Simulation summary

According to HSE06, the (110) surface of SrScCuTe3 (space group Cmcm) (12.1 Å film) has a theoretical direct gap Eg,dir of 1.625 eV. According to MS0, neutral antisite Zn on the Sc sublattice (ZnSc) in Zn₄ScLa (space group F-43m) (supercell size: 24 atoms) has an electronic density of states near the Fermi level (within about 0.4 eV) of 0.587 states/eV per atom. At the r2SCAN level, ScY₅AsS₅ (space group P1) shows an E_form of -2.20 eV atom⁻¹. According to SCAN, KTlHgSnTe4 (space group I222) has an electron band mass of 0.24 m0.